| Formula | Case | Method | Remark | Result |
|---|---|---|---|---|
| Al(N(CH3)2)3 adsorbed on Al/Cu-terminated θ-CuAl2(101) | - | RPBE//rev-vdW-DF2 | the same calculation in rev-vdW-DF2 missed its lab check on binding energies | Gibbs adsorption energy within the harmonic approximation at 200 °C and 10 Pa 0.77 eV; Gibbs adsorption energy within the harmonic approximation at 300 °C and 10 Pa 1.07 eV; Gibbs adsorption energy within the harmonic approximation at 400 °C and 10 Pa 1.37 eV |
| alpha-quartz silica | aluminum substituting for silicon next to sulfur substituting for oxygen, charge +3, atom: S with 2 O at 1.60 to 1.78 Å, part of the defect | r2SCAN | - | ground-state partial charge on sulfur from Bader analysis 1.15 e |
| bare TiN (100) substrate | Cl atom (bonded to Ta, and to Ti of the surface; one of 4 alike) of intact adsorbed TaCl5, coverage = 0.86/nm2 | PBEsol ΔSCF on r2SCAN+rVV10 geometries | not checked against measurements | ΔEB(Cl 2p3/2) + Φ(adsorbate-free surface), relative to the average over 5 Cl bonded to Ta in gaseous TaCl₅ -3.78 eV |
| anatase titanium dioxide | zinc substituting for titanium, total magnetic moment 2 μB for q = +2 and 1 μB for q = +1 | r2SCAN | the same atoms are lower as another defect; one charge would lose its carrier to a band; such energies were too low in their lab check | vertical emission energy for recombination of a conduction band electron with the defect in charge state +2 1.55 eV |